[r²SCAN] YScAl (P-62m): permittivity at 633 nm (ε1) = -5.4, permittivity at 633 nm (ε2) = 15
[r²SCAN] V6MoRu (Amm2): permittivity at 633 nm (ε1) = -3.2, permittivity at 633 nm (ε2) = 31